Calculated properties

[RPA+rSE@PBEsol//r2SCAN+rVV10] NH3 on hydroxylated β-Ga2O3(010) with 5.8 nm⁻² terminal and 5.8 nm⁻² bridging OH, coverage 0.73 per nm², intact (remark: not checked against measurements): E_ads (negative for stable adsorption) = -1.17 eV
[ωB97M-V//ωB97X-D3(BJ)] dissociative electron capture by gaseous IrH2F2 to give IrH2F + F⁻ (remark: not checked against measurements): thermodynamic threshold (T = 0 K) = 0.80 eV
[optB88-vdW//r2SCAN+rVV10] SiOCH model surface of methylated a-SiO2 (2.8 Si-CH3/nm², 1.4 OH/nm²), reaction OH* + iPrOH → OiPr* + H2O (iPrOH = isopropanol), 1.45 nm² cell (remark: not checked against measurements; one patch of a glass that a learned potential made; the slab may have a lower form): ΔE_rxn (separated reactants → adsorbed products) = -0.69 eV, ΔE, separated reactants → separated products = -0.39 eV, E_des of the gaseous product = 0.30 eV
[RPBE ΔSCF on r2SCAN+rVV10 geometries] gaseous chlorotrimethylsilane (SiMe3Cl), C atom (bonded to 3 H and Si; one of 3 alike), isolated molecule: C 1s binding energy (referenced to the vacuum level, calibrated to one measured line) = 290.11 eV, C 1s binding energy shift relative to C bonded to 4 H in gas-phase CH4 = -0.73 eV
[rev-vdW-DF2] BN(ads) on TaSi2(10-12) with Si termination: nearest surface Si distance from adsorbate B = 2.14 angstrom, nearest surface Ta distance from adsorbate B = 2.39 angstrom, nearest surface Si distance from adsorbate N = 1.81 angstrom, nearest surface Ta distance from adsorbate N = 2.23 angstrom, B–N bond length in the adsorbate = 1.42 angstrom
[LAK on r2SCAN geometries] amorphous In-Zn oxide (In:Zn = 1:5), H atom (neighbours Zn at 1.66 Å (which has 3 O), Zn at 1.92 Å (4 O); nearest O at 2.45 and 2.49 Å) at interstitial H (charge -1; as H on metal; nearest metals Zn at 1.7 Å, Zn at 1.9 Å, In at 2.5 Å, Zn at 2.6 Å and Zn at 2.7 Å) (remark: such values missed their lab check, which had only other elements; a learned potential made the glass; usually not the lowest form at this charge): ²H quadrupolar coupling constant (C_Q) = 0.061 MHz, electric field gradient asymmetry parameter = 0.13
[scalar-relativistic r2SCAN] free pair of neutral iron and iridium atoms, lowest electronic state found, spin-unrestricted: net number of unpaired electrons at 0.7 Å = 3, net number of unpaired electrons at 0.8 Å = 3, net number of unpaired electrons at 0.9 Å = 3, net number of unpaired electrons at 1 Å = 3, net number of unpaired electrons at 1.1 Å = 1, net number of unpaired electrons at 1.2 Å = 1
[PBEsol on r2SCAN geometries] Ru-site Mo in amorphous Ru80P20, mean over sites (remark: the same calculation in r2SCAN missed its lab check; a learned potential made the glass; sites were chosen for an easy hop of the host's atom): difference in vacancy-mediated diffusion activation energy from Ru self-diffusion, taken as barrier difference less vacancy binding energy = -0.44 eV
[r2SCAN+rVV10] HfO2:La,Nb (12.5 and 12.5 cat%, respectively) in the monoclinic P21/c phase, stress-free, one quasi-random Hf24La4Nb4O64 cell: O effective coordination number = 3.2, d_mean(O), bond length = 2.129 angstrom
[PBEsol on HSE06 geometries] alpha-Al2O3 [R-3c], Si on Al's site next to interstitial H, charge -1, spin 1/2, about C3 symmetry, nucleus: Al with 6 O at 1.88 to 1.96 Å, 3.1 Å from the atom with the most spin: ²⁷Al quadrupolar coupling constant = 2.05 MHz, Voronoi spin population of the atom = 0.001 electrons
[r2SCAN+rVV10] ZrO2:Ti (6.25 cat%) in the monoclinic P21/c phase, clamped to the polar phase's (111) plane at +2% biaxial strain, in its own lowest orientation, one quasi-random Zr30Ti2O64 cell (remark: not checked against measurements): total energy relative to the ferroelectric orthorhombic (Pca2_1) film = -10.3 meV per formula unit
[ωB97X-D3(BJ)] gaseous BH2, name: boron dihydride: ZPE correction = 0.394 eV
[DFT-PBEsol] NiAl [#221], in shear on (123) along [-1-11], other stresses relaxed: true shear stress τ at γ = 42% = 8.33 GPa, true shear stress τ at γ = 45.5% = 8.05 GPa
[DFT-r2SCAN] LuOs2Si2 [#139], r2SCAN structure: (ρ₀λ)_a, constant mean free path = 13.4 ×10⁻¹⁶ Ω m², ρ₀λ product along c (constant mean free path approximation) = 9.66 ×10⁻¹⁶ Ω m², ρ0λ from the directionally averaged conductivity in the constant-mean-free-path approximation = 11.9 ×10⁻¹⁶ Ω m²
[scalar-relativistic r2SCAN] free pair of neutral manganese and strontium atoms, lowest electronic state found, spin-unrestricted: mean-square total spin ⟨S²⟩ at a distance of 0.6 Å = 0.75, mean-square total spin ⟨S²⟩ at a distance of 0.7 Å = 0.75, mean-square total spin ⟨S²⟩ at a distance of 0.8 Å = 0.76, mean-square total spin ⟨S²⟩ at a distance of 0.9 Å = 0.76, mean-square total spin ⟨S²⟩ at a distance of 1 Å = 0.75, mean-square total spin ⟨S²⟩ at a distance of 1.1 Å = 0.75
[RPBE + Boltzmann transport with electron-phonon scattering] CsCl-type LiPd (remark: the same calculation in r2SCAN missed its lab check): resistivity due to electron-phonon scattering at 295 K = 3.09 μΩ-cm, electron mean free path λ at 295 K, from the ρλ product and the phonon-limited resistivity = 35.7 nm
[CCSD(T)//PBE0-D3(BJ)] gas-phase reaction InH3(PMe3) → InH3 + PMe3: reaction enthalpy for bond cleavage at 298 K = 82.3 kJ mol⁻¹
[PBE0-D3(BJ)//ωB97X-D3(BJ)] gas-phase dissociative electron attachment e⁻ + GeHMe → GeH⁻ + CH3 (remark: not checked against measurements): thermodynamic threshold (T = 0 K) = 1.43 eV
[rev-vdW-DF2] AlHCl2(a) → AlHCl(a) + Cl(a) on the Ni(111) facet (remark: this method puts whole depositions too far uphill): ΔE_rxn (species adsorbed separately) = -0.20 eV
[RPBE ΔSCF on r2SCAN+rVV10 geometries] Cu(111) (clean surface), Cl atom (bonded to Hf, and to Cu of the surface; one of 3 alike) of intact adsorbed HfCl4, coverage 1.14 per nm² (remark: not checked against measurements): Cl 2p3/2 binding energy plus the adsorbate-free surface's work function minus the 2p3/2 binding energy of Cl bonded to Hf in gaseous HfCl4 = -2.87 eV
[r2SCAN+rVV10] wurtzite GaN co-doped with Li (8.33% of cation sites) and Nb (8.33% of cation sites), stress-free, one quasi-random Ga40Li4Nb4N48 cell: N effective coordination number = 3.9, d_mean(N), bond length = 1.951 angstrom
[ωB97M-V/SMD//B3LYP-D4] Si-Si cleavage reaction between F⁻(aq) and the Si(SiH3)(OH)F-SiH3 cluster model of silicon, 3 further explicit waters, etchant at 1 mol/L, associative path (remark: this method missed its lab check): ΔG‡(25 °C, largest rise from reactants or any earlier minimum) = 42.7 kJ mol⁻¹, log10(k_Eyring/s⁻¹) per bond at 25 °C with 1 mol/L etchant = 5.3, log k2 (Eyring, per bond, k2 in M⁻¹ s⁻¹, 25 °C, infinite dilution) = 5.3
[DFT-r2SCAN] a-In–Ga–Zn–O with cation ratio In:Ga:Zn = 2:1:1, In atom (bonded to 5 O; 2.69 Å from the defect) at interstitial H (charge +1; as a hydroxyl; nearest metals Zn at 2.4 Å, Ga at 2.5 Å, In at 2.7 Å, Zn at 2.8 Å and Ga at 3.1 Å) (remark: not checked against measurements; a learned potential made the glass; without the cell's charged background, about 0.2 eV higher per unit of positive charge; with the core hole its sign may differ): initial-state indium 1s core-electron binding energy minus its mean value in the film without defects = 0.39 eV, initial-state In 1s core-level binding energy shift relative to the same atom in the defect-free structure = 0.39 eV
[ωB97M-V without VV10//ωB97X-D3(BJ)] gaseous SCl3, name: sulfur trichloride: electric dipole moment = 0.93 D
[RPBE on r2SCAN geometries] half-slipped configuration for 1/6[11-2] slip on (111) in a random fcc Al0.917Ga0.083 alloy, without segregation (remark: not checked against measurements): generalized stacking fault energy = 128 mJ/m²
[DFT-r2SCAN] amorphous InGaZnO4 (cooled at 270 K/ps), O atom (bonded to 2 In and 2 Zn; 1.71 Å from the defect) at an O vacancy (charge +2; the missing O was bonded to 3 In and 1 Zn; nearest metals In at 1.8 Å, Zn at 2.2 Å, In at 2.4 Å, In at 2.6 Å and Zn at 3.3 Å) (remark: not checked against measurements; a learned potential made the glass; includes a lasting rearrangement of the glass; without the cell's charged background, about 0.2 eV higher per unit of positive charge; with the core hole its sign may differ): initial-state oxygen 1s core-electron binding energy minus its mean value in the film without defects = 0.48 eV, initial-state O 1s core-level binding energy shift relative to the same atom in the defect-free structure = 0.36 eV
[RPBE + dilute-defect thermodynamics with r2SCAN vibrations] PtAl [P213], interstitial Pt, in an open site, not as a dumbbell, lowest such form found (remark: not checked against measurements): base-10 logarithm of the equilibrium number of defects per lattice site at 400 °C in the stoichiometric compound = -24.4, log₁₀ of the thermal-equilibrium defect concentration per lattice site at 400 °C for an 0.2 at.% Al excess = -30.1, log₁₀ of the thermal-equilibrium defect concentration per lattice site at 400 °C for an 0.2 at.% Pt excess = -20.6
[r2SCAN + a Boltzmann size-effect model] Ru2NbAl [#225], (111) top surface, current in that plane and perpendicular to [10-1], single crystal with fully diffuse surfaces (remark: not checked against measurements; its bulk resistivity comes from a calculation that missed its lab check; it has a gap in HSE06, so may be no metal): square-wire resistivity at 295 K and 5 nm linewidth = 509 μΩ-cm, square-wire resistivity at 295 K and 10 nm linewidth = 283 μΩ-cm, square-wire resistivity at 295 K and 20 nm linewidth = 167 μΩ-cm
[r2SCAN+rVV10] WSe2 [#194], cleavage along the (0001) plane, 2H polytype, cut between atomic planes 3.25 Å apart, with Se outermost on both sides: decohesion energy without relaxation at a separation of 1.05 Å beyond the equilibrium interplanar spacing = 0.146 J/m², decohesion energy without relaxation at a separation of 1.4 Å beyond the equilibrium interplanar spacing = 0.194 J/m², decohesion energy without relaxation at a separation of 1.9 Å beyond the equilibrium interplanar spacing = 0.246 J/m², decohesion energy without relaxation at a separation of 2.6 Å beyond the equilibrium interplanar spacing = 0.291 J/m², decohesion energy without relaxation at a separation of 3.6 Å beyond the equilibrium interplanar spacing = 0.327 J/m², unrelaxed cleavage energy at full separation = 0.374 J/m²
[rev-vdW-DF2//r2SCAN+rVV10] a-HfO2 with a surface OH coverage of 6.7 per nm², bis(cyclopentadienyl)ruthenium adsorbed, 1.19 nm² cell (remark: not checked against measurements; one patch of a glass that a learned potential made): adsorption energy for molecular (undissociated) adsorption, negative if favorable = -0.88 eV
[LAK on r2SCAN geometries] a-In–Ga–Zn–O with cation ratio In:Ga:Zn = 3:1:2, O atom (bonded to 3 In at 2.05 to 2.18 Å), defect-free, quenched sample 3 (remark: such values missed their lab check; a learned potential made the glass): ¹⁷O quadrupole coupling C_Q (eQV_zz/h) = -1.54 MHz
[r2SCAN+rVV10] a-TiO2 with a surface OH coverage of 4.1 per nm², reaction Ru(chd)(CO)3 → Ru(chd)(CO)2* + CO (Ru(chd)(CO)3 = tricarbonyl(1,3-cyclohexadiene)ruthenium), 1.46 nm² cell (remark: one patch of a glass that a learned potential made): Ru–O bond length of the newly formed bond in the product = 2.26 angstrom